{"formula": "Sc3B", "sg": "R-3m", "xc": "r2SCAN", "mean atomic volume [Å3/atom]": 21}